Task: estimate the rev-vdW-DF2 result for the reaction CN* → C* + N* on Ru(10-11).
Answer: d(C–N) at the transition state for the bond being cleaved 1.76 Å, ν_imag of the transition state (magnitude, slab frozen) 510 cm⁻¹, net Bader charge of the adsorbate at the transition state -1.29 e and zero-point vibrational energy correction to the forward reaction barrier -0.06 eV